Within r2SCAN with HSE06 band edges, Ge replacing P in Mg3Si6P8 [P4332] (multiplicity 8, Wyckoff letter c, fractional position 0.35, 0.35, 0.35) is found to have a donor level (+/0) above Ev of 0.18 eV, a donor level (+/0) below Ec of 2.51 eV, an acceptor level (0/-) above Ev of 0.68 eV and an acceptor level (0/-) below Ec of 2.01 eV.